1. orthorhombic WCrO6 (space group Amm2): optB88-vdW average electron effective mass 0.63 m_0
2. trigonal In3GaS4 (space group P3m1), lattice fixed to that of In3GaSe4: PBEsol+D3 average electron effective mass 0.16 m_0
3. orthorhombic Al2AsSb (space group Pmn21): GLLB-SC average electron effective mass 0.35 m_0
4. orthorhombic Ba3Ti2O7 (space group Fmm2), (001) biaxial strain, ε = +2%: r2SCAN+rVV10 average electron effective mass 1.04 m_0
5. rhombohedral TiRuO3 (space group R-3): revTPSS (remark: doubtful: the gap is so narrow that the bands may be inverted) average electron effective mass 1.03 m_0
6. cubic CsO4Cl, +1% uniaxial strain parallel to [110]: PBE average electron effective mass 0.57 m_0
7. KTaO3 (space group Pm-3m): LDA average electron effective mass 0.38 m_0; vs observed: electron mass = 0.5 m_e (density-of-states, degenerate n-type, Schottky barrier tunnelling)
8. tetragonal HfSn3O8 (space group I-42m): r2SCAN+rVV10 average electron effective mass 0.25 m_0
9. monoclinic Al2B3N3P2 (space group Cm), at 20 gigapascals: LAK (remark: doubtful) average electron effective mass 0.60 m_0
10. Cs2HfF6 (space group P-3m1): PBE average electron effective mass 1.12 m_0
11. tetragonal Rb2LiBiCl6 (space group P4/mmm): PBE average electron effective mass 0.21 m_0
12. MgCdZn3S5 (space group R3m): RPBE average electron effective mass 0.20 m_0